DFT results

## the Σ51 (117)[1-10] symmetric tilt grain boundary in diamond-cubic Si
DFT (r2SCAN) results
remark: may depend on the cell's size
shortest Si–Si interatomic distance: 2.30 Å

## the (1 1 12)[1-10] symmetric tilt grain boundary in C11b WSi2
DFT (r2SCAN) results
shortest Si–Si interatomic distance: 2.26 Å
minimum Si-W distance: 2.35 Å
shortest W–W interatomic distance: 3.08 Å